Formula & Space group & Case & Method & Remark & Result \\
\hline
InGaZnO$_4$ with an amorphous structure & - & O atom (neighbours Ga at 1.89 Å (which has 4 O), Zn at 1.96 Å (5 O), In at 2.14 Å (4 O), Zn at 2.16 Å (5 O); 2.71 Å from the defect) at interstitial H (charge -1; as H on metal; nearest metals Zn at 1.8 Å, In at 2.0 Å, Ga at 2.8 Å, Ga at 3.1 Å and In at 3.2 Å) & LAK ΔSCF on r²SCAN geometries & not checked against measurements; a learned potential made the glass; usually not the lowest form at this charge; without the cell's charged background, about 0.2 eV higher per unit of positive charge & O 1s chemical shift in binding energy, referenced to the average of all O sites in the defect-free film 0.01 eV \\
α-quartz SiO$_2$ & - & boron in an interstitial position ($\mathrm{B_{i}}$), charge +1, atom: O with 1 B at 1.31 Å and 1 Si at 1.63 Å, part of the defect & HSE06 ΔSCF on r²SCAN geometries & such values missed their lab check & ΔBE(O 1s) vs. defect-free bulk 1.53 eV \\
α-Al$_2$O$_3$ & - & germanium at the aluminum position (GeAl), charge -1, atom: O with 3 Al at 1.79 to 1.90 Å and 1 Ge at 2.08 Å, 2.1 Å from the defect & r²SCAN ΔSCF & such values missed their lab check & ΔBE(O 1s) vs. defect-free bulk -1.34 eV; O 1s initial-state CLS vs. defect-free bulk -0.95 eV; core-hole screening component of the oxygen 1s XPS chemical shift vs. the defect-free crystal -0.39 eV \\
monoclinic HfO$_2$ & - & complex of zirconium at the hafnium position and the oxygen vacancy (ZrHf–VO), charge 0, on the O site with 4 Hf at 2.14 to 2.25 Å, atom: O with 3 Hf at 2.16 to 2.21 Å and 1 Zr at 2.22 Å, 2.2 Å from the defect & HSE06 ΔSCF on r²SCAN geometries & such values missed their lab check & O 1s BE shift referenced to the same crystallographic site in the pristine host 0.03 eV; O 1s core-level binding energy shift relative to the average over O sites in the perfect crystal 0.29 eV \\
rutile SnO$_2$ & P4$_2$/mnm & complex of fluorine at the oxygen position and gallium at the tin position (FO–GaSn), charge 0, atom: O with 1 Ga at 2.00 Å and 2 Sn at 2.05 to 2.06 Å, 2.0 Å from the defect & PBEsol ΔSCF on r²SCAN geometries & such values missed their lab check & ΔBE(O 1s) vs. defect-free bulk -0.35 eV \\
amorphous In-Ga-Zn-O (In:Ga:Zn = 3:1:2) & - & O atom (neighbours Zn at 1.89 Å (which has 4 O), In at 2.05 Å (4 O), In at 2.08 Å (5 O); 3.48 Å from the defect) at interstitial H (charge -1; as H on metal; nearest metals Zn at 1.7 Å, In at 2.0 Å, Ga at 2.9 Å, Zn at 2.9 Å and Zn at 3.2 Å) & r²SCAN ΔSCF & not checked against measurements; a learned potential made the glass; usually not the lowest form at this charge; without the cell's charged background, about 0.2 eV higher per unit of positive charge & O 1s chemical shift in binding energy, referenced to the average of all O sites in the defect-free film -0.14 eV \\
monoclinic Ga$_2$O$_3$ & - & complex of nitrogen at the oxygen position and nitrogen at the oxygen position (NO–NO), charge +2, on the O site with 3 Ga at 1.84 to 1.94 Å, atom: O with 4 Ga at 1.91 to 2.07 Å, 3.2 Å from the defect & HSE06 ΔSCF on r²SCAN geometries & such values missed their lab check & O 1s BE shift referenced to the same crystallographic site in the pristine host 0.91 eV; O 1s core-level binding energy shift relative to the average over O sites in the perfect crystal 1.01 eV \\
amorphous In-Ga-Zn-O (In:Ga:Zn = 4:1:1) & - & O atom (of those within 4 Å) whose 1s level changes most at an O vacancy (charge +2) & r²SCAN ΔSCF & not checked against measurements; a learned potential made the glass; without the cell's charged background, about 0.2 eV higher per unit of positive charge; some sites include a lasting rearrangement of the glass & O 1s ⟨ΔE$_b$⟩ over 16 sites (zero at the mean O binding energy of the film without defects) 0.40 eV; O 1s binding energy minus its mean over O atoms in the defect-free film, lowest of 16 sites -0.28 eV; maximum ΔE$_B$(O 1s) over 16 sites, referenced to the mean for O in the defect-free film 0.82 eV; site-averaged oxygen 1s core-electron binding energy shift (ΔCEBE) for the 3 sites bonded to 2 indium and 1 gallium atoms, relative to the oxygen mean in the defect-free film 0.48 eV; O 1s core-level shift (CLS) averaged over the 3 sites with 2 In, 1 Ga and 1 Zn as bonded neighbours, referenced to the mean O binding energy in the defect-free film 0.71 eV; mean shift in O 1s core-electron binding energy (ΔCEBE) across the 3 sites whose first coordination shell is 3 In, measured from the O average in the defect-free film 0.05 eV \\
structural model 4 of SiO$_2$ on (001)-oriented Si & - & O atom (bonded to 1 H at 0.96 Å and 1 Si at 1.61 Å with an angle of 120°; 3.3 Å into the amorphous SiO2 from the interface) in a stack & PBEsol ΔSCF on HSE06 geometries & atoms' shifts narrowly missed their lab check; one small model of the interface & ΔE$_B$(O 1s) referenced to the average line position inside the a-SiO$_2$ layer 0.03 eV; O 1s binding-energy shift in the initial-state approximation, referenced to the mean line inside the amorphous SiO$_2$ layer -0.15 eV; final-state contribution to the O 1s core-level shift relative to the mean line inside the amorphous SiO$_2$ 0.18 eV \\
amorphous HfO2 on amorphous In2O3 & - & O atom (bonded to 4 In at 2.13 to 2.34 Å; 1.0 Å into the amorphous In2O3 from the interface) in a stack & PBEsol ΔSCF on HSE06 geometries & atoms' shifts narrowly missed their lab check; one small model of the interface & ΔE$_B$(O 1s) referenced to the average line position inside the a-In$_2$O$_3$ layer 0.04 eV; O 1s binding-energy shift in the initial-state approximation, referenced to the mean line inside the amorphous In$_2$O$_3$ layer 0.15 eV; final-state contribution to the O 1s core-level shift relative to the mean line inside the amorphous In$_2$O$_3$ -0.11 eV \\
amorphous In-Ga oxide (In:Ga = 3:1) & - & O atom (of a hydroxyl; neighbours In at 2.17 Å (which has 5 O), In at 2.32 Å (6 O), In at 2.37 Å (6 O); H at 0.978 Å; 0.98 Å from the defect) at interstitial H (charge -1; as a hydroxyl; nearest metals In at 2.6 Å, In at 2.7 Å, In at 2.8 Å, In at 2.9 Å and In at 3.1 Å) & LAK ΔSCF on r²SCAN geometries & a learned potential made the glass; it may ionize in a larger cell; metals trap two of the electrons, and in HSE06 such forms are almost never as stable as charge +1; without the cell's charged background, about 0.2 eV higher per unit of positive charge & O 1s chemical shift in binding energy, referenced to the average of all O sites in the defect-free film 1.86 eV \\
layer of (100)-oriented o-Hf$_{0.5}$Zr$_{0.5}$O$_2$ with an amorphous SiO$_2$ underlayer & - & O atom (bonded to 2 Hf at 2.06 to 2.11 Å and 1 Zr at 2.14 Å; 2.7 Å from the defect's centre; 5.7 Å into the orthorhombic Hf0.5Zr0.5O2 from the interface) at an O vacancy (charge +1; spin moment 1 μB; 3.0 Å into the orthorhombic Hf0.5Zr0.5O2 from the interface) in a stack & r²SCAN ΔSCF on HSE06 geometries & atoms' shifts narrowly missed their lab check; one small model of the interface; the alloy is an ordered stand-in; the mean of any spin-split line & change in the same atom's O 1s binding energy on introducing the defect 0.15 eV \\
In$_2$O$_3$ with an amorphous structure & - & O atom (neighbours In at 2.07 Å (which has 5 O), In at 2.14 Å (5 O), In at 2.18 Å (5 O), In at 2.33 Å (6 O)), pristine structure from quench run 4 & HSE06 ΔSCF on r²SCAN geometries & not checked against measurements; a learned potential made the glass & O 1s chemical shift in binding energy, referenced to the average of all O sites in the defect-free film 0.26 eV \\